Simulation summary

Tb₂MnVO₈ (#119) by r2SCAN+rVV10 -> density 5.79 g/cm³, energy above competing phases 38 meV/atom
Co17P8 (Fm-3m), (111) surface by r2SCAN -> surface energy 1.81 J/m²
calcium pyrovanadate (#46) by r2SCAN (remark: without LO-TO splitting) -> highest zone-center phonon 915 cm⁻¹
LiCaO (P4/mmm) by r2SCAN -> formation energy -1.91 eV per atom
RbBaTiTaO₆ (#160) by r2SCAN -> volume 13.2 Å³ per atom
BeGaBO₄ (#146) by a learned potential, quasi-harmonic to first order, on a structure that the potential relaxed and DFT didn't -> mean linear thermal expansion at 300 K by a learned potential 2.2 10⁻⁶/K, mean linear thermal expansion from 300 to 1000 K by a learned potential 4.4 10⁻⁶/K, mean Grüneisen parameter at 300 K by a learned potential 0.50, thermal pressure coefficient at 300 K by a learned potential 1.31 MPa/K, thermal expansion along a at 300 K by a learned potential 1.9 10⁻⁶/K, thermal expansion along b at 300 K by a learned potential 1.9 10⁻⁶/K
Li₂Ti₃O₆ (#141), partner: Al(001), face: (0 0 1) by r2SCAN -> work of adhesion to Al(001) by r2SCAN 0.66 J/m², wetting ratio with Al(001) by r2SCAN 0.31, energy of the interface with Al(001) by r2SCAN 1.31 J/m²
LaAuSn (#216) by r2SCAN -> density 8.93 g/cm³, energy above competing phases -77 meV/atom, cohesive energy 4.49 eV/atom
Fe₅Co₄Al (#83) by r2SCAN -> largest atomic moment 2.94 μB, magnetisation 2.01 T, size of the spin polarisation at Fermi level 14 %, lead of parallel spins over the best other order 159 meV per magnetic atom
K₂AgGaH₆ (#225) by r2SCAN+rVV10 -> volume 11.8 Å³ per atom
MgRhB₄ (#65) by LDA -> magnetic moment 0.00 μB per atom
RbLi₂ErBr₄Cl₂ (#5) by G0W0 from r2SCAN (remark: 4f levels left out) -> calculated excess of the least direct gap over the band gap by G0W0, before the exciton 0.00 eV
NaCaSnTaN₄ (#160) by r2SCAN+rVV10 -> density 6.95 g/cm³, cohesive energy 5.13 eV/atom
Fe4RuSi5 (R-3m) by r2SCAN -> density 7.25 g/cm³, cohesive energy 5.15 eV/atom, states at Fermi level 0.114 per eV per atom
TlNbSe3 (P212121), temperature: 600, bands: hse06, carriers: electrons, doping: 19 by strained cells' stresses (r2SCAN+rVV10) -> longitudinal modulus, as AMSET was given it 59 GPa
tungsten trioxide (#168), temperature: 300 by r2SCAN+U -> lattice thermal conductivity in its best direction at 300 K by the Boltzmann equation in r2SCAN+U 7.99 W/(m K), mean lattice thermal conductivity with one isotope of each element at 300 K by the Boltzmann equation in r2SCAN+U 4.20 W/(m K), share of the heat-carrying phonons' scattering that is by four-phonon collisions at 300 K by the Boltzmann equation in r2SCAN+U 7.1 %, free path beyond which half of the heat is carried at 300 K by the Boltzmann equation in r2SCAN+U 9.5 nm, lattice thermal conductivity along a at 300 K by the Boltzmann equation in r2SCAN+U 2.20 W/(m K), lattice thermal conductivity along b at 300 K by the Boltzmann equation in r2SCAN+U 2.20 W/(m K)
BaZr₂N₃ (#164) by r2SCAN -> width of the hyperbolic range of photon energy 0.00 eV, chroma C* 22, lightness L* 43, redness a* -1, yellowness b* -22, least plasma energy over polarisations 2.61 eV
LaInW2O8 (I-4) by r2SCAN with independent particles and HSE06's gap, at long wavelengths -> long-wave birefringence by independent particles 0.067, long-wave refractive index by independent particles 2.19
ScAlB4 (Cmmm) by r2SCAN -> density 3.41 g/cm³, energy above competing phases 5 meV/atom, cohesive energy 5.93 eV/atom, states at Fermi level 0.14 per eV per atom
RbBaP (#60) by r2SCAN+rVV10 -> shear modulus 8 GPa, Young's modulus 21 GPa
ScNiAs (F-43m), carriers: holes by a model fitted to full electron-phonon transport (PBEsol, on bands fitted to HSE06's, with spin-orbit coupling) -> best power factor with holes, as a mean over directions, by a model fitted to full matrix elements 36 μW/(cm K²)
cuprous oxide (#224) by HSE06 -> calculated least direct gap 2.03 eV; vs observed: band gap 2.2 eV (direct)
Ba₆Ni₅O₁₅ (#155), temperature: 300 by r2SCAN+U (remark: without scattering by spins) -> lattice thermal conductivity in its best direction at 300 K by the Boltzmann equation in r2SCAN+U 2.55 W/(m K), mean lattice thermal conductivity with one isotope of each element at 300 K by the Boltzmann equation in r2SCAN+U 2.14 W/(m K), lattice thermal conductivity along a at 300 K by the Boltzmann equation in r2SCAN+U 1.92 W/(m K), lattice thermal conductivity along b at 300 K by the Boltzmann equation in r2SCAN+U 1.92 W/(m K), lattice thermal conductivity along c at 300 K by the Boltzmann equation in r2SCAN+U 2.55 W/(m K)
Dy₅Ga₂Sn₉ (#71) by r2SCAN (remark: 4f moments left out) -> magnetic moment 0.00 μB per atom
MnCoNi₂ (#123) by r2SCAN -> density 8.41 g/cm³, energy above competing phases 51 meV/atom, cohesive energy 4.44 eV/atom, states at Fermi level 0.50 per eV per atom
HgSb2S4 (C2/m) by r2SCAN+D4 -> density 5.39 g/cm³, energy above competing phases 1 meV/atom
Zr₃Be₄Se (#187) by r2SCAN -> bulk modulus 121 GPa
lithium vanadium disulfide (#194), temperature: 300 by r2SCAN (remark: without scattering by spins) -> lattice thermal conductivity in its best direction at 300 K by the Boltzmann equation in r2SCAN 16.92 W/(m K), mean lattice thermal conductivity with one isotope of each element at 300 K by the Boltzmann equation in r2SCAN 12.67 W/(m K), lattice thermal conductivity along a at 300 K by the Boltzmann equation in r2SCAN 16.92 W/(m K), lattice thermal conductivity along b at 300 K by the Boltzmann equation in r2SCAN 16.92 W/(m K), lattice thermal conductivity along c at 300 K by the Boltzmann equation in r2SCAN 3.53 W/(m K)
ordered Hf₀.₅Zr₀.₅O₂ (#115) by r2SCAN+rVV10 -> calculated band gap 4.84 eV
NaLi₂Sn (#225), compare: mixture by LDA against the same mixture relaxed again -> energy in LDA above the mixture of its competing phases 30 meV per atom
silicon ditelluride (#14), temperature: 900, bands: hse06, carriers: electrons, doping: 19 by phonons at Γ and the response to a field (r2SCAN) -> static permittivity, as AMSET was given it 7.9, polar phonon's effective energy 31 meV
AlGeAs (#156) by r2SCAN -> shear modulus 47 GPa, Young's modulus 116 GPa